With ωB97X-D3(BJ), we obtain for the gas-phase oxidative addition Rh(acac)(cod) + N2H4 → Rh(acac)(NH2)2(cod) (acac: acetylacetonate, cod: 1,5-cyclooctadiene) a product N-N distance (bond broken in the reaction) of 2.71 Å, a bond order (Mayer) of the cleaved nitrogen–nitrogen bond in the reaction product of 0.00, a length of the shorter newly formed Rh–N bond in the product of 1.99 Å, a Mayer bond order of the shorter newly formed Rh-N bond in the product of 0.99, a d(Rh-N), longer new bond, product of 2.03 Å and a Mayer bond index of the longer new Rh–N bond in the product of 1.04.
With ωB97X-D3(BJ), we obtain for the gas-phase reaction Rh(Me-amd)(CO)₂ + N₂H₄ → Rh(Me-amd)(NH₂)₂(CO)₂ (Me-amd: N,N'-dimethylacetamidinate) a product N-N distance (bond broken in the reaction) of 2.86 Å, a bond order (Mayer) of the cleaved nitrogen–nitrogen bond in the reaction product of 0.00, a new Rh–N bond length in the product of 2.04 Å and a Hirshfeld partial charge on Rh in the reaction product of 0.48 e.